Compound, Case, Theory, Remark, Result
cubic GaN(100) on an orthorhombic BeO2H2(001) substrate, -, r2SCAN+rVV10, -, work of separation 4.23 J m⁻²; shortest interatomic distance across the interface 1.03 Å; interface dipole potential step ΔV 4.35 eV
Bi in place of Ge or Si at the interface of SiO2 on Si0.5Ge0.5(001), 1.62×10¹⁴ per cm², r²SCAN, energies inside the insulator are largely the cost of charging the slab; an idealized interface; this method failed its lab check, "relative energy of the impurity substituting for O at the interface, referenced to the main interface site 0.06 eV; ΔE (substituting for Si in bulk SiO2, relative to the main interface site) 5.52 eV; ΔE (substituting for O in bulk SiO2, relative to the main interface site) 0.49 eV"
trigonal SnSe2(0001) grown on tetragonal CoF2(100), -, r2SCAN+rVV10 with HSE06 band edges, -, valence band step from CoF2 to SnSe2 1.58 eV; conduction band step from CoF2 to SnSe2 -2.12 eV
W(100) (Im-3m) on a cubic PbS(100) substrate, -, r2SCAN+rVV10, this method failed a lab check: work of separation, work of separation 2.86 J m⁻²
film of amorphous MgO0.86N0.1 on 4H-SiC, -, dielectric-dependent PBE0, a learned potential made the glass, theoretical insulator bandgap Eg 4.184 eV
interface of In0.1875Ga0.8125As0.8125Sb0.1875 with GaAs1−xSbx (x = 0.4375) on InP(001), -, HSE06 with spin–orbit coupling, -, conduction band step from In0.1875Ga0.8125As0.8125Sb0.1875 to GaAs0.5625Sb0.4375 0.266 eV; valence band step from GaAs0.5625Sb0.4375 to In0.1875Ga0.8125As0.8125Sb0.1875 -0.151 eV; theoretical Eg(In0.1875Ga0.8125As0.8125Sb0.1875) 0.575 eV; theoretical Eg(GaAs0.5625Sb0.4375) 0.690 eV
TiAl2 on 6H-SiC(0001), -, r²SCAN, -, interface energy 1.65 J m⁻²
NiAl(110) on ZrO2(110) (polar orthorhombic hafnia structure), -, r2SCAN+rVV10, this method failed a lab check: a work of adhesion's change between two substrates, work of separation 1.68 J m⁻²; W_adh (upper limit 2 × metal surface energy) 1.68 J m⁻²; Young–Dupré contact angle 99 deg
cubic TiW(110) [bcc (110)] on a cubic ScAuSn(110) substrate, -, r2SCAN+rVV10, -, shortest interatomic distance across the interface 2.74 Å; interface dipole potential step ΔV 0.39 eV
orthorhombic OsP2(101) on a cubic KF(100) substrate, -, r2SCAN+rVV10, -, work of separation 0.40 J m⁻²; shortest interatomic distance across the interface 2.16 Å; interface dipole potential step ΔV 1.81 eV
interface of β-AlGaO3 with β-AlxIn1−xGaO3 (x = 0.75) on β-AlGaO3(−201), -, a dielectric-dependent hybrid with spin–orbit coupling, this method failed a lab check: barrier for holes, valence band step from β-Al0.75In0.25GaO3 to β-AlGaO3 -0.315 eV
Fm-3m Pt(110) on F-43m AlP(110), -, r2SCAN+rVV10, this method failed a lab check: work of separation, work of separation 3.48 J m⁻²
YPb2–3C-SiC(100) interface, -, r²SCAN, -, interface energy 1.58 J m⁻²
InTaO4(010) covered by Pt(111), -, r2SCAN+rVV10 with HSE06 band edges, -, Schottky barrier height for electrons 2.26 eV
cubic ZrN(100) on a cubic ZnS(110) substrate, -, r2SCAN+rVV10, this method failed a lab check: work of separation, work of separation 0.94 J m⁻²
tetragonal YSi2(101) on a rhombohedral RbHoS2(10-11) substrate, -, r2SCAN+rVV10, this method failed a lab check: work of separation, work of separation 1.18 J m⁻²